compound; space group; system; functional; Δr(O, nearest ideal Ru site) [Å]
Ru2Al3; I4/mmm; O at a vacancy of Ru near Ru on Al's site, replacing one 2a Al atom; DFT-r2SCAN; 1.35